Simulation summary

We ran r2SCAN on the (201) surface of Zr4N3 in C2/m and found that its work function is 3.29 eV. We ran r2SCAN on Fe₂SmSiC in Cmcm (remark: 4f moments left out) and found that its largest atomic moment is 1.94 μB, its magnetisation is 0.00 T, its size of the spin polarisation at Fermi level is 0.00 % and its lead of parallel spins over the best other order is -135 meV per magnetic atom. We ran r2SCAN on τ-Co₂₃B₆ and found that its largest atomic moment is 2.23 μB, its magnetisation is 1.45 T, its size of the spin polarisation at Fermi level is 53 % and its lead of parallel spins over the best other order is 23 meV per magnetic atom. We ran r2SCAN on Mo₃TiSc₁₇O₃₆ in P1 and found that its volume is 11.2 Å³ per atom.